When gaseous TiCp(NH2) (name: amido(cyclopentadienyl)titanium) is calculated with binary-encounter-Bethe (BEB) theory on G0W0 levels//ωB97X-D3(BJ) (remark: not checked against measurements), the electron collisional ionisation rate coefficient in a Maxwellian plasma with kT_e = 2 eV is 1.5e-15 m³/s, the electron collisional ionisation rate coefficient in a Maxwellian plasma with kT_e = 3 eV is 7.7e-15 m³/s, the electron collisional ionisation rate coefficient in a Maxwellian plasma with kT_e = 5 eV is 3.7e-14 m³/s and the electron collisional ionisation rate coefficient in a Maxwellian plasma with kT_e = 10 eV is 1.6e-13 m³/s. When S_i at the 90° Shockley partial in Si in Fd$\bar{3}$m (Burgers vector 1/6⟨112⟩, line along ⟨110⟩, glide plane (111), core structure: glide set, with the single-period reconstruction, one defect per 15.4 Å of line) is calculated with HSE06 on r²SCAN geometries (remark: the same calculation in r2SCAN missed its lab check), the segregation energy to the dislocation with E$_{F}$ at VBM + 0.1 eV, sign chosen so that positive means attraction is 1.69 eV and the segregation energy to the dislocation with E$_{F}$ at VBM + 0.98 eV, sign chosen so that positive means attraction is 1.69 eV. When the protolytic elimination of HCl from HfCl$_{2}$I$_{2}$ + HI to form HfClI$_{3}$ in the gas phase is calculated with ωB97M-V//ωB97X-D3(BJ) (remark: this method missed its lab check on transition metals' reaction enthalpies), the molar reaction enthalpy Δ$_{r}$H at T = 298 K is 18.7 kJ mol⁻¹, the ΔG of reaction at 100 °C and 1 bar is 22.5 kJ mol⁻¹, the ΔG of reaction at 200 °C and 1 bar is 23.8 kJ mol⁻¹, the ΔG of reaction at 300 °C and 1 bar is 25.1 kJ mol⁻¹ and the ΔG of reaction at 400 °C and 1 bar is 26.4 kJ mol⁻¹. When Al-doped polar orthorhombic HfO$_{2}$ (Pca2₁) with Al on 12.5% of cation sites and charge-compensating vacancies on 3.12% of O sites ((001) film, in-plane biaxial strain -2%, a single quasi-random Hf$_{28}$Al$_{4}$O$_{62}$ configuration, best (lowest) unconstrained path found for reversing P in 32 f.u.) is calculated with DFT-LDA (remark: not checked against measurements; a more distorted form of the stress-free polar phase is lower), the activation barrier for ferroelectric switching is 1.5 meV per formula unit.